* rhombohedral NaTl2BiI6 (R3), Se at the I position (Se_I) (site 1 of 2), 1 in 18: HSE06 computed largest eigenvalue gap in the neighborhood of the Fermi level 1.953 eV, computed gap between the highest occupied and lowest unoccupied levels 0.881 eV, net spin magnetic moment per cell 1 μB, highest spin moment of any atom 0.380 μB
* SnBiSbTe4, neutral Sn vacancy (site 2 of 2) in a sheet, 28-atom cell: PBEsol computed largest eigenvalue gap in the neighborhood of the Fermi level 0.530 eV, computed gap between the highest occupied and lowest unoccupied levels 0.000 eV
* monoclinic Mg3CdZn4S8 (Cm), Li at the Mg position (Li_Mg) (site 2 of 3), 1 in 6: HSE06 computed largest eigenvalue gap in the neighborhood of the Fermi level 3.354 eV, computed gap between the highest occupied and lowest unoccupied levels 0.000 eV
* Nb4Rh5As5 (I-4), Sb substituting for As (8-fold site), 1 in 15: r2SCANh computed largest eigenvalue gap in the neighborhood of the Fermi level 1.554 eV, computed gap between the highest occupied and lowest unoccupied levels 1.554 eV